Simulation summary

At the RPBE//rev-vdW-DF2 level, the reaction TiBr4* + AlCl3* → AlBrCl3* + TiBr3* on Al-terminated Al3Ti(110) (remark: the program warned about an electronic state; close to its periodic image, so may depend on the cell's size) shows an Ea relative to separately adsorbed reactants of 1.11 eV.